Simulation summary

According to DFT-r2SCAN, an O vacancy with 2 N in place of 2 O beside it near the interface of amorphous SiO2 on amorphous InGaZnO4 (6.4 Å into the amorphous InGaZnO4 from interface 1) (remark: one site in one model; a nearby site is lower; a lower state of another sort isn't counted; a lower structure may be missing; the defect moves or rebonds away from this site; an unsure charge correction; not checked against measurements) has a reaction energy of passivation referenced to N<sub>2</sub> and O<sub>2</sub> molecules (exothermic < 0), Fermi level at amorphous InGaZnO<sub>4</sub> mid-gap of 4.88 eV.